DFT results

With r²SCAN-D4/SMD//B3LYP-D4, we obtain for Si–H oxidation in SiH(GeH₃)F–H (SiGe cluster model) by H₂O₂(aq) (3 further explicit waters, etchant at 1 mol/L, multistep oxidation) (remark: this method missed its lab check) a ΔG‡ at 25 °C (maximum rise in G from the reactants or any prior minimum) of 60.5 kJ mol⁻¹ and a per-bond log10 TST rate (rate in s⁻¹) for 1 M etchant at T = 25 °C of 2.2.
With DLPNO-CCSD(T)/CBS//B3LYP-D4 plus ωB97M-V/SMD solvation, we obtain for the aqueous-phase attack of the OH⁻ ion that cleaves the Si–N bond of SiF₃-NHSiH₃ (a cluster representing silicon nitride) (3 further explicit waters, etchant at 1 mol/L, associative path) (remark: this method missed its lab check; ωB97M-V's Si-N barriers are far below those from measured etch rates) a ΔG‡ at 25 °C (maximum rise in G from the reactants or any prior minimum) of 66.5 kJ mol⁻¹ and a per-bond log10 TST rate (rate in s⁻¹) for 1 M etchant at T = 25 °C of 1.1.
With LC-ωPBE-D3(BJ)/SMD//B3LYP-D4, we obtain for the aqueous cleavage of the Si-O bond of Si(OSiH3)(CH3)2-OSiH3 (a cluster model of a low-k organosilicate) by water (3 further explicit waters, in pure water, an alternative to the lowest path found, associative path) (remark: this method missed its lab check) a ΔG‡ at 25 °C (maximum rise in G from the reactants or any prior minimum) of 131.1 kJ mol⁻¹.
Calculations on Si nitride Si-N scission by HF (Si(NHSiH₃)(OH)₂-NHSiH₃ cluster, aqueous phase) (3 further explicit waters, etchant at 1 mol/L, an alternative to the lowest path found, associative path) with ωB97M-V/C-PCM//B3LYP-D4 (remark: this method missed its lab check; ωB97M-V's Si-N barriers are far below those from measured etch rates) yield a ΔG‡ at 25 °C (maximum rise in G from the reactants or any prior minimum) of 60.8 kJ mol⁻¹.
Calculations on the aqueous cleavage of the Ga-As bond of GaCl2(H2O)-AsH2 (a cluster model of GaAs) by HCl (3 further explicit waters, etchant at 1 mol/L, its parts already together, an alternative to the lowest path found, a path on which the metal first binds the new group) with ωB97M-V/C-PCM//B3LYP-D4 (remark: this method missed its lab check; the vibrations don't confirm a saddle; the metal has fewer neighbors than in many solids, so may react far more easily than its film; the metal may hold too few waters; ωB97M-V's barriers on metals are below measured ones) yield a ΔG‡ at 25 °C (maximum rise in G from the reactants or any prior minimum) of 53.7 kJ mol⁻¹.
With LC-ωPBE-D3(BJ)/SMD//B3LYP-D4, we obtain for the aqueous cleavage of the Si-O bond of Si(OH)F2-OSiH3 (a cluster model of SiO2) by HF with acetic acid (3 further explicit waters, etchant at 1 mol/L, its parts already together, associative path) (remark: this method missed its lab check) a ΔG‡ at 25 °C (maximum rise in G from the reactants or any prior minimum) of 38.2 kJ mol⁻¹ and a per-bond log10 TST rate (rate in s⁻¹) for 1 M preassociated etchant at T = 25 °C of 6.1.
With LC-ωPBE-D3(BJ)/SMD//B3LYP-D4, we obtain for the aqueous oxidation of the Si-Si bond of Si(OSiH3)(SiH3)(OH)-SiH3 (a cluster model of silicon with oxygen) by H2O2 (3 further explicit waters, etchant at 1 mol/L, multistep oxidation) (remark: this method missed its lab check) a ΔG‡ at 25 °C (maximum rise in G from the reactants or any prior minimum) of 115.3 kJ mol⁻¹ and a per-bond log10 TST rate (rate in s⁻¹) for 1 M etchant at T = 25 °C of -7.4.
Calculations on ethylenediamine-promoted Si–O bond hydrolysis of the SiO₂ cluster model Si(OSiH₃)F₂-OSiH₃ in water (3 further explicit waters, etchant at 1 mol/L, associative path) with r²SCAN-D4/SMD//B3LYP-D4 (remark: this method missed its lab check) yield a ΔG‡ at 25 °C (maximum rise in G from the reactants or any prior minimum) of 43.0 kJ mol⁻¹ and a per-bond log10 TST rate (rate in s⁻¹) for 1 M etchant at T = 25 °C of 5.3.
With r²SCAN-D4/SMD//B3LYP-D4, we obtain for Si-Si scission by HF₂⁻(aq) (Si model cluster: Si(SiH₃)(OH)₂-SiH₃) (3 further explicit waters, etchant at 1 mol/L, associative path) (remark: this method missed its lab check) a ΔG‡ at 25 °C (maximum rise in G from the reactants or any prior minimum) of 43.9 kJ mol⁻¹ and a per-bond log10 TST rate (rate in s⁻¹) for 1 M etchant at T = 25 °C of 5.1.
Calculations on HF attack on cluster-modeled low-k organosilicate (Si(CH₃)₃-CH₃) in water with Si-C bond rupture (3 further explicit waters, etchant at 1 mol/L, direct path with no adduct) with PBE0-D3(BJ)/SMD//B3LYP-D4 (remark: this method missed its lab check) yield a ΔG‡ at 25 °C (maximum rise in G from the reactants or any prior minimum) of 161.6 kJ mol⁻¹ and a per-bond log10 TST rate (rate in s⁻¹) for 1 M etchant at T = 25 °C of -15.5.
With r²SCAN-D4/SMD//B3LYP-D4, we obtain for the aqueous-phase Si-H cleavage reaction between H₃PO₄ and the Si(SiH₃)₃-H cluster representing silicon (3 further explicit waters, etchant at 1 mol/L, direct path with no adduct) (remark: this method missed its lab check) a ΔG‡ at 25 °C (maximum rise in G from the reactants or any prior minimum) of 108.8 kJ mol⁻¹ and a per-bond log10 TST rate (rate in s⁻¹) for 1 M etchant at T = 25 °C of -6.3.
With PBE0-D3(BJ)/SMD//B3LYP-D4, we obtain for the GeH(SiH₃)F-SiH₃ + H₂O₂ reaction in water (Ge–Si bond oxidation, cluster model of SiGe) (3 further explicit waters, etchant at 1 mol/L, an alternative to the lowest path found, multistep oxidation) (remark: this method missed its lab check; ωB97M-V's barriers for Ge and SiGe are far above those from measured etch rates) a ΔG‡ at 25 °C (maximum rise in G from the reactants or any prior minimum) of 95.1 kJ mol⁻¹.
Calculations on Si–O bond cleavage in the borosilicate glass cluster model SiF₃–OB(OH)₃⁻ by aqueous OH⁻ (3 further explicit waters, etchant at 1 mol/L, a second alternative to the lowest path found, associative path) with LC-ωPBE-D3(BJ)/SMD//B3LYP-D4 (remark: this method missed its lab check; continuum solvation is poor at so high a charge) yield a ΔG‡ at 25 °C (maximum rise in G from the reactants or any prior minimum) of 63.5 kJ mol⁻¹.
Calculations on neutral Si–N bond hydrolysis in Si(OH)₃–NHCH₃ (SiCN cluster model) in water (3 further explicit waters, in pure water, an alternative to the lowest path found, associative path) with r²SCAN-D4/SMD//B3LYP-D4 (remark: this method missed its lab check; ωB97M-V's Si-N barriers are far below those from measured etch rates) yield a ΔG‡ at 25 °C (maximum rise in G from the reactants or any prior minimum) of 40.9 kJ mol⁻¹.
With ωB97M-V/C-PCM//B3LYP-D4, we obtain for the aqueous-phase attack of the HF₂⁻ ion that cleaves the Si–N bond of Si(NHSiH₃)₃-NH₂ (a cluster representing silicon nitride) (3 further explicit waters, etchant at 1 mol/L, associative path) (remark: this method missed its lab check; ωB97M-V's Si-N barriers are far below those from measured etch rates) a ΔG‡ at 25 °C (maximum rise in G from the reactants or any prior minimum) of 50.7 kJ mol⁻¹ and a per-bond log10 TST rate (rate in s⁻¹) for 1 M etchant at T = 25 °C of 3.9.
Calculations on the aqueous cleavage of the Si-O bond of Si(CH3)3-OSi(OH)3 (a cluster model of a silylated oxide or low-k film) by water (helped by HF) (3 further explicit waters, etchant at 1 mol/L, direct path with no adduct) with r²SCAN-D4/SMD//B3LYP-D4 (remark: this method missed its lab check) yield a ΔG‡ at 25 °C (maximum rise in G from the reactants or any prior minimum) of 103.3 kJ mol⁻¹ and a per-bond log10 TST rate (rate in s⁻¹) for 1 M etchant at T = 25 °C of -5.3.
With r²SCAN-D4/SMD//B3LYP-D4, we obtain for the aqueous cleavage of the B-N bond of B(NH2)(OH)-NHB(NH2)2 (a cluster model of boron nitride) by F⁻ (3 further explicit waters, etchant at 1 mol/L, associative path) (remark: this method missed its lab check) a ΔG‡ at 25 °C (maximum rise in G from the reactants or any prior minimum) of 82.9 kJ mol⁻¹ and a per-bond log10 TST rate (rate in s⁻¹) for 1 M etchant at T = 25 °C of -1.7.
With ωB97M-V/C-PCM//B3LYP-D4, we obtain for the aqueous cleavage of the Si-Ge bond of Si(GeH3)2F-GeH3 (a cluster model of SiGe) by F⁻ (3 further explicit waters, etchant at 1 mol/L, an alternative to the lowest path found, associative path) (remark: this method missed its lab check; rough, as a constrained structure stands in for a saddle; ωB97M-V's barriers for Ge and SiGe are far above those from measured etch rates) a ΔG‡ at 25 °C (maximum rise in G from the reactants or any prior minimum) of 46.3 kJ mol⁻¹.
With r²SCAN-D4/SMD//B3LYP-D4, we obtain for the aqueous cleavage of the Ge-Si bond of GeH(SiH3)F-SiH3 (a cluster model of SiGe) by OH⁻ (3 further explicit waters, etchant at 1 mol/L, associative path) (remark: this method missed its lab check; rough, as its top isn't a saddle; a lower path may exist; ωB97M-V's barriers for Ge and SiGe are far above those from measured etch rates) a ΔG‡ at 25 °C (maximum rise in G from the reactants or any prior minimum) of 155.9 kJ mol⁻¹ and a per-bond log10 TST rate (rate in s⁻¹) for 1 M etchant at T = 25 °C of -14.5.
With LC-ωPBE-D3(BJ)/SMD//B3LYP-D4, we obtain for H₃PO₄-mediated Si–N bond hydrolysis in Si(CH₃)₂(NH₂)–NHSiH₃ (SiCN cluster model) in water (3 further explicit waters, etchant at 1 mol/L, associative path) (remark: this method missed its lab check; ωB97M-V's Si-N barriers are far below those from measured etch rates) a ΔG‡ at 25 °C (maximum rise in G from the reactants or any prior minimum) of 40.4 kJ mol⁻¹ and a per-bond log10 TST rate (rate in s⁻¹) for 1 M etchant at T = 25 °C of 5.7.
Calculations on the aqueous cleavage of the Ge-Ge bond of Ge(OH)2-Ge on an edge of a ten-atom cage cut from germanium and capped with H, as on a (100) face (a cluster model of germanium) by HF (3 further explicit waters, etchant at 1 mol/L, associative path) with LC-ωPBE-D3(BJ)/SMD//B3LYP-D4 (remark: this method missed its lab check; ωB97M-V's barriers for Ge and SiGe are far above those from measured etch rates) yield a ΔG‡ at 25 °C (maximum rise in G from the reactants or any prior minimum) of 148.0 kJ mol⁻¹ and a per-bond log10 TST rate (rate in s⁻¹) for 1 M etchant at T = 25 °C of -13.1.
With ωB97M-V/SMD//B3LYP-D4, we obtain for aq. HO₂⁻ oxidation of GeH₂(SiH₃)-SiH₃ (Ge-Si bond, cluster model for SiGe) (no further explicit waters, etchant at 1 mol/L, multistep oxidation) (remark: this method missed its lab check; with so few waters the separated reactants lie too high, so the etchant seems too reactive; ωB97M-V's barriers for Ge and SiGe are far above those from measured etch rates) a Gibbs free energy of activation ΔG‡ at 25 °C for the greatest climb from the reactants or any previously reached minimum (whether or not on the path) of 35.1 kJ mol⁻¹ and a per-bond log10 TST rate (rate in s⁻¹) for 1 M etchant at T = 25 °C of 6.6.
Calculations on the aqueous cleavage of the Si-O bond of Si(CH3)3-OSiH3 (a cluster model of a low-k organosilicate) by water (helped by H3PO4) (3 further explicit waters, etchant at 1 mol/L, direct path with no adduct) with LC-ωPBE-D3(BJ)/SMD//B3LYP-D4 (remark: this method missed its lab check) yield a ΔG‡ at 25 °C (maximum rise in G from the reactants or any prior minimum) of 100.4 kJ mol⁻¹ and a per-bond log10 TST rate (rate in s⁻¹) for 1 M etchant at T = 25 °C of -4.8.
With ωB97M-V/SMD//B3LYP-D4, we obtain for the removal of residual Cl from SiO₂ via Si–Cl cleavage by HF₂⁻(aq) in the cluster model Si(OSiH₃)₃-Cl (3 further explicit waters, etchant at 1 mol/L, an alternative to the lowest path found, direct path with no adduct) (remark: this method missed its lab check) a ΔG‡ at 25 °C (maximum rise in G from the reactants or any prior minimum) of 48.4 kJ mol⁻¹.